crystal	case	method	remark	result
Ge–N bond cleavage in GeF3-NH2 (a cluster model of an oxidized germanium nitride surface) by HF in aqueous solution	3 extra explicit H2O, [etchant] = 1 M, associative pathway	ωB97M-V/SMD//B3LYP-D4	this method missed its lab check	electronic energy of the fourth transition state relative to the separated reactants (Ge-N breaks and 3 H transfers) -72.5 kJ/mol; electronic energy of the product complex relative to the separated reactants -170.1 kJ/mol
acid hydrolysis of the Si-O bond in SiF3-OB(OH)2 (a borosilicate glass cluster model) with H3O⁺ in aqueous solution	3 extra explicit H2O, [etchant] = 1 M, associative pathway	ωB97M-V/SMD//B3LYP-D4	this method missed its lab check; probably too high, as the hydronium must stay beside the bond	electronic energy of the fourth transition state relative to the separated reactants (Si-O breaks) -19.2 kJ/mol; electronic energy of the product complex relative to the separated reactants -43.5 kJ/mol